Computed values

Task: estimate the AM05 result for a neutral Ga vacancy (next to 3 Ru and 6 Sc) in ScRuGa (P-62m) (27-atom cell, from the pure elements) (remark: doubtful: it includes the strain energy of another functional's geometry).
Answer: ΔEf 2.34 eV

Task: estimate the r2SCAN+SOC result for a neutral Hf vacancy in HfNbN2 (Pbcm) (32-atom cell, from the pure elements) (remark: doubtful: it includes the strain energy of another functional's geometry).
Answer: ΔEf 3.59 eV

Task: estimate the DFT-r2SCAN result for neutral N at an interstitial site in trigonal intermetallic RuRh2 (P-3m1, trigonal) (ruthenium-rich, 27 atoms/cell).
Answer: ΔEf 1.19 eV

Task: estimate the DFT-PBEsol result for a neutral O vacancy (next to 2 Nb and 1 Ti) in HfNb2TiO8 (C2) (36-atom cell, from the pure elements) (remark: doubtful).
Answer: ΔEf 4.25 eV

Q: What does DFT-r2SCAN give for a neutral Te antisite on the Cd site in monoclinic ordered Mg0.4Cd0.4Hg0.2Te (C2, monoclinic) (30-atom cell, μi = μi(pure element))?
A: The ΔEf is 2.49 eV.

Task: estimate the optPBE-vdW result for a neutral Zn monovacancy in a sheet of lead zinc telluride (PbZnTe2) (36-atom cell, μi = μi(pure element)) (remark: doubtful: it includes the strain energy of another functional's geometry).
Answer: ΔEf 1.47 eV

Q: What does PET-OMat-S (machine-learned potential) give for a neutral Si-on-Sn antisite (next to 4 Ge) in SnGe4Si (Pm) (24-atom cell, from the pure elements)?
A: The ΔEf is -0.01 eV.

Q: What does DFT-PBEsol give for a neutral Cd vacancy (next to 4 S) in Cd6S5Se (C222) (24-atom cell, from the pure elements) (remark: doubtful)?
A: The ΔEf is 3.97 eV.

Q: What does DFT-r2SCAN give for a neutral Ti vacancy (next to 6 N) in Ti2W4CN5 (P3m1) (48-atom cell, from the pure elements)?
A: The ΔEf is 2.92 eV.

Q: What does TPSS give for a neutral Sn vacancy (site 2 of 3) in Ca2CoSn8 (P4/mmm) (33-atom cell, from the pure elements) (remark: doubtful: it includes the strain energy of another functional's geometry)?
A: The ΔEf is 0.80 eV.

Q: What does DFT-HSE06 give for a neutral Ru monovacancy in monoclinic sodium strontium ruthenium oxide (NaSr2RuO6) (P21/c, monoclinic) (40-atom cell, μi = μi(pure element)) (remark: doubtful: it includes the strain energy of another functional's geometry)?
A: The ΔEf is 11.93 eV.

Task: estimate the MACE-MPA-0+D3(BJ) (machine-learned potential) result for a neutral lattice vacancy (site 1 of 4) in orthorhombic P (Amm2, orthorhombic) (24-atom cell, μi = μi(pure element)).
Answer: ΔEf 0.01 eV

Task: estimate the r2SCAN+rVV10 result for a neutral Sc monovacancy in tetragonal intermetallic Y2ScCu3 (P4/mmm, tetragonal) (24-atom cell, μi = μi(pure element)).
Answer: ΔEf 2.78 eV

Task: estimate the DFT-r2SCAN result for neutral H at an interstitial site in cubic intermetallic Ag4SnBi (F-43m, cubic) (24-atom cell, μi = μi(pure element)).
Answer: ΔEf 0.49 eV

Task: estimate the PET-OMat-S (machine-learned potential) result for a neutral Sr antisite on the Au site in tetragonal intermetallic Sr2Au (I4/mcm, tetragonal) (gold-rich, 24 atoms/cell).
Answer: ΔEf 3.47 eV

Task: estimate the DFT-HSE06 result for a neutral O monovacancy (site 1 of 3) in orthorhombic ordered Ge0.2Si0.8O2 (F222, orthorhombic) (30-atom cell, μi = μi(pure element)) (remark: doubtful: two programs disagree under PBEsol).
Answer: ΔEf 4.70 eV

Task: estimate the DFT-HSE06 result for a neutral Te vacancy (site 2 of 5) in Mg2Cd4SeTe5 (Pmm2) (24-atom cell, from the pure elements) (remark: doubtful: it includes the strain energy of another functional's geometry).
Answer: ΔEf 3.19 eV

Task: estimate the DFT-r2SCAN result for a neutral Co vacancy in Ti3CoPd2 (P4/mmm) (24-atom cell, from the pure elements) (remark: doubtful: it relaxed to a cell whose proportions differ from the given one's by over 8%).
Answer: ΔEf 1.79 eV

Task: estimate the MACE-MPA-0 (machine-learned potential) result for a neutral Nb antisite on the Ti site in tetragonal titanium tantalum niobium carbide (TiTa2NbC4) (P4/mmm, tetragonal) (32-atom cell, μi = μi(pure element)).
Answer: ΔEf 0.89 eV

Task: estimate the PET-OMat-S (machine-learned potential) result for a neutral C monovacancy in orthorhombic CGe2Si3 (Imm2, orthorhombic) (30-atom cell, μi = μi(pure element)).
Answer: ΔEf 0.79 eV

Task: estimate the MACE-MPA-0 (machine-learned potential) result for a neutral Si vacancy (site 4 of 5) in Si5C7 (Pm) (24-atom cell, Si-rich).
Answer: ΔEf 2.31 eV

Q: What does r2SCAN+D3(BJ)+SOC give for a neutral Nb monovacancy (site 1 of 3) in tetragonal intermetallic Nb7Ru (I4/mmm, tetragonal) (niobium-rich, 32 atoms/cell) (remark: doubtful: it includes the strain energy of another functional's geometry)?
A: The ΔEf is 2.73 eV.

Task: estimate the DFT-r2SCAN result for a neutral Ir vacancy (site 1 of 2) in Ir3B2 (Fdd2) (30-atom cell, B-rich).
Answer: ΔEf 1.30 eV

Q: What does DFT-HSE06 give for a neutral In-on-Ga antisite in InGaBP3 (Imm2) (30-atom cell, from the pure elements) (remark: doubtful: it includes the strain energy of another functional's geometry)?
A: The ΔEf is 0.90 eV.